Calculations on Li₅AgO₄ [No. 12] with r²SCAN yield a photon energy at which the absorption coefficient reaches 10 μm⁻¹ of 2.317 eV, a reflectance at 589 nm of 21.98 %, a real refractive index (589 nm) of 2.763, an optical extinction coefficient at a wavelength of 589 nm of 0.079, a real refractive index (193 nm) of 1.486 and an optical extinction coefficient at a wavelength of 193 nm of 0.822.
Calculations on Ca₉Te₂SeC₉ [No. 189] with r²SCAN yield a photon energy at which the absorption coefficient reaches 10 μm⁻¹ of 2.249 eV, a reflectance at 589 nm of 26.88 %, a real refractive index (589 nm) of 3.151, an optical extinction coefficient at a wavelength of 589 nm of 0.089, a real refractive index (193 nm) of 1.963 and an optical extinction coefficient at a wavelength of 193 nm of 1.750.
Calculations on Sr₂Sc₂Ag₂Te₃Se₃ [No. 38] with r2SCANh yield a photon energy at which the absorption coefficient reaches 10 μm⁻¹ of 2.489 eV, a reflectance at 589 nm of 28.34 %, a real refractive index (589 nm) of 3.274, an optical extinction coefficient at a wavelength of 589 nm of 0.091, a real refractive index (193 nm) of 1.968 and an optical extinction coefficient at a wavelength of 193 nm of 1.860.
With PBEsol, we obtain for SrGa2S4 [I422] a photon energy at which the absorption coefficient reaches 10 μm⁻¹ of 3.481 eV, a reflectance at 589 nm of 20.79 %, a real refractive index (589 nm) of 2.676, an optical extinction coefficient at a wavelength of 589 nm of 0.000, a real refractive index (193 nm) of 2.315 and an optical extinction coefficient at a wavelength of 193 nm of 2.274.